rutile (TiO2), substitutional osmium impurity at the titanium site, charge +3, spin 1/2, about D2h symmetry
functional: DD-PBE0 on HSE06 geometries
net spin magnetization summed over all O sites: 0.29 electrons
net spin magnetization summed over all Os sites: 0.65 electrons
net spin magnetization summed over all Ti sites: 0.06 electrons

ZrSiO4 in I41/amd, vacancy of O next to a vacancy of Si, charge -1, spin 1/2, about C1 symmetry
functional: r²SCAN on HSE06 geometries
remark: this charge is never the stable one
net spin magnetization summed over all O sites: 1.00 electrons
net spin magnetization summed over all Si sites: 0.01 electrons
net spin magnetization summed over all Zr sites: -0.01 electrons

monoclinic ZrO2, substitutional scandium impurity at the zirconium site, charge +1, spin 1, about C1 symmetry
functional: DD-PBE0 on HSE06 geometries
remark: a lower, rearranged state exists
net spin magnetization summed over all O sites: 2.07 electrons
net spin magnetization summed over all Sc sites: -0.01 electrons
net spin magnetization summed over all Zr sites: -0.06 electrons

rutile SnO2 in P42/mnm, Tc on Sn's site, charge +1, spin 1, about C2h symmetry
functional: DFT-HSE06
net spin magnetization summed over all O sites: 0.33 electrons
net spin magnetization summed over all Sn sites: 0.06 electrons
net spin magnetization summed over all Tc sites: 1.61 electrons

wurtzite ZnO in P6_3mc, no. 186, substitutional technetium impurity at the zinc site, charge +1, spin 2, about Cs symmetry
functional: DFT-HSE06
net spin magnetization summed over all O sites: 0.65 electrons
net spin magnetization summed over all Tc sites: 3.25 electrons
net spin magnetization summed over all Zn sites: 0.09 electrons

α-quartz SiO2, substitutional sulfur impurity at the oxygen site complexed with a silicon vacancy, charge -1, spin 1/2, about C1 symmetry
functional: DFT-HSE06
remark: this charge is never the stable one
net spin magnetization summed over all O sites: 0.41 electrons
net spin magnetization summed over all S sites: 0.56 electrons
net spin magnetization summed over all Si sites: 0.03 electrons